DFT results

With DFT (r2SCAN), we obtain for Cs2SbOF5 (I4mm) an E_form of -2.7 eV per atom.
With DFT (PBEsol), we obtain for orthorhombic intermetallic ZnPd2Al4 (Cmmm) a V/N of 15 Å3/atom.